Computed values

r²SCAN gives substitutional Se on the O site in β-Ga₂O₃ (C2/m) (at the O site with 4 Ga neighbors (average distance 2.01 Å), spin moment 0 μB in the +4 charge state and 1 μB in the +3 charge state, with the +3 charge state in a metastable structure) (remark: it has rearranged away from the named sites; one charge is never the lowest (negative U); an unsure charge correction; such values missed their lab check) a Franck–Condon shift dFC in charge state +4, from the geometry of charge state +3 of 1.76 eV, a S (q = +4, from the q = +3 geometry) of 49, an effective harmonic phonon energy of the q = +4 potential energy curve in the +4/+3 configuration coordinate diagram of 32 meV and an effective harmonic phonon energy of the q = +3 potential energy curve in the +4/+3 configuration coordinate diagram of 36 meV. r2SCAN on HSE06 geometries gives vanadium (V, which isn't a vacancy) on Hf's site in monoclinic HfO2 (P21/c) (charge -2, spin 3/2, about C1 symmetry, nucleus: O with 2 Hf at 1.96 to 2.06 Å and 1 V at 2.04 Å, 2.04 Å from the atom with the most spin) (remark: in a test radical the isotropic part was over 25% off the all-electron value) a Fermi contact hyperfine coupling a_iso of ¹⁷O of 1.45 MHz and an axial component of the ¹⁷O hyperfine tensor, (A∥ − A_iso)/2 of -0.73 MHz. RPBE on rescaled r2SCAN geometries gives an added boron atom in amorphous TiN (in one cell, at the most stable site, with nearby atoms N 1.49, Ti 2.14, Ti 2.23, Ti 2.33, Ti 2.38, Ti 2.56, Ti 2.73 Å away, without zero-point energy) (remark: not checked against measurements; the glass itself settled at a site, which makes this unsure; a most stable site has a host atom moved to another place, and a lower one may have been missed; a learned potential made the glass) an Es at the most stable site per atom (α-rhombohedral B reference) of 0.02 eV. r²SCAN predicts that polar orthorhombic (Pca21) ZrO2 with uncompensated vacancies on 3.12% of the O sites ((111) film at -2% biaxial strain, Zr32O62 cell, lowest unconstrained path found for polarization reversal in 32 formula units) (remark: not checked against measurements; the path passes a structure below both polar states; a path that begins at a vacancy wasn't tried) has a ferroelectric switching energy barrier of 22.6 meV per formula unit.